First-principles data

TlEuS2 in R-3m; DFT (PBEsol); Drude plasma frequency for carriers of each spin separately 1.2 eV; density of states at the Fermi level per spin 0.39 per eV per atom; EPC constant λ (each spin) 0.20; transport e-ph coupling strength for each spin direction 0.22
SrAl2Sb2 in R-3m, CB electrons; r2SCAN + spin-orbit coupling (remark: The undoped crystal's own electrons and holes change the coefficient by 10 μV/K or more up to 10¹⁹ per cm³ at 300 K, up to 10¹⁹ at 600 K and up to 10²⁰ at 900 K, and the second set's often at heavier doping and lower temperature too. Those values hang on the gap, and on giving electrons and holes the same relaxation time. r2SCAN usually makes a gap too narrow. HSE06 gives these bands a gap of 0.29 eV); Seebeck coefficient at 900 K and a carrier concentration of 1e+18 cm⁻³ -59 μV/K; Seebeck coefficient at 900 K and a carrier concentration of 1e+19 cm⁻³ -104 μV/K; Seebeck coefficient at 900 K and a carrier concentration of 1e+20 cm⁻³ -218 μV/K; Seebeck coefficient at 900 K and a carrier concentration of 1e+21 cm⁻³ -88 μV/K
ordered In0.5Al0.5O in R-3m; r2SCAN meta-GGA; mean vibrational frequency 377 cm⁻¹; Debye characteristic temperature from the first moment of the phonon spectrum 722 K; widest gap in the phonon density of states 0 cm⁻¹; zero-point vibrational energy (ZPVE) 70.0 meV per atom; specific heat at constant volume at 298 K 0.428 J g⁻¹ K⁻¹
Ca3MgMnO6 in R-3c; HSE06 hybrid DFT; high-frequency relative permittivity 3.98; optical refractive index 1.99; optical birefringence 0.037; reflectance in the transparent region below the gap 0.110; electronic contribution to the polarizability 15.1 Å³ per formula unit
Li5GaS4 in P21/m; r2SCAN meta-GGA; largest ωLO among the polar modes 474 cm⁻¹
BaRu2O6 in P-31m, at 600 K; r2SCAN meta-GGA; lattice thermal conductivity along the a axis 3.9 W m-1 K-1; κph ∥ b 3.9 W m-1 K-1; κ_lat (c axis) 1.6 W m-1 K-1
K2MnNb6Cl18 in R-3, at 300 K; r2SCAN+U; lattice thermal conductivity along the a axis within a single 100 nm grain 0.51 W m-1 K-1; lattice thermal conductivity along the b axis within a single 100 nm grain 0.51 W m-1 K-1; intragrain lattice thermal conductivity along c for a grain size of 100 nm 0.57 W m-1 K-1
Cs2C2O4 in P2_1/c; r2SCAN meta-GGA; largest ωLO among the polar modes 1623 cm⁻¹
Ag2SnF8 in C2/m; r2SCAN and HSE06; largest ωLO among the polar modes 615 cm⁻¹
Mg14ZnMnO16 in Pmmm; r2SCAN+U; vibrational free energy at 50 K 71 meV per atom; vibrational free energy at 100 K 71 meV per atom; vibrational free energy at 200 K 66 meV per atom; vibrational free energy at 298 K 54 meV per atom; vibrational free energy at 600 K -17 meV per atom; vibrational free energy at 1000 K -167 meV per atom
ZnBeTe2 in I-42d; r2SCAN and r2SCAN+rVV10 (remark: signs depend on the cell's orientation); ionic contribution to the electro-optic coefficient r63 -0.01 pm/V; ionic contribution to the electro-optic coefficient r41 0.26 pm/V
Pb2(C2O4)Cl2 in C2/m, electrons; HSE06 + spin-orbit coupling; peak thermoelectric power factor per relaxation time at room temperature 19 ×10¹⁰ W/(m K² s); peak thermoelectric power factor per relaxation time at 600 K 29 ×10¹⁰ W/(m K² s); peak thermoelectric power factor per relaxation time at 900 K 30 ×10¹⁰ W/(m K² s)
Ca2Zn2P3 in C2/m; r2SCAN meta-GGA; maximum phonon frequency 423 cm⁻¹; mean vibrational frequency 199 cm⁻¹; Debye characteristic temperature from the first moment of the phonon spectrum 381 K; widest gap in the phonon density of states 69 cm⁻¹; zero-point vibrational energy (ZPVE) 36.9 meV per atom; specific heat at constant volume at 298 K 0.527 J g⁻¹ K⁻¹
Ti2Ni2InBi in I-42d; r2SCAN meta-GGA; high-frequency relative permittivity 23.9; ε_ionic 7.44; optical refractive index 4.89; optical birefringence 0.010; reflectance in the transparent region below the gap 0.436; electronic contribution to the polarizability 22.5 Å³ per formula unit
CsAu2F7 in C2/c, electrons; HSE06 + spin-orbit coupling; Seebeck coefficient at 600 K and a carrier concentration of 1e+18 cm⁻³ -772 μV/K; Seebeck coefficient at 600 K and a carrier concentration of 1e+19 cm⁻³ -574 μV/K; Seebeck coefficient at 600 K and a carrier concentration of 1e+20 cm⁻³ -375 μV/K; Seebeck coefficient at 600 K and a carrier concentration of 1e+21 cm⁻³ -172 μV/K
PrGaO3 in Pnma, at 600 K; r2SCAN meta-GGA; percentage ratio of third-order to harmonic forces under classical thermal sampling 20; percentage contribution of four-phonon processes to the scattering of heat-carrying phonons 10; percentage contribution of tunneling to thermal conductivity 24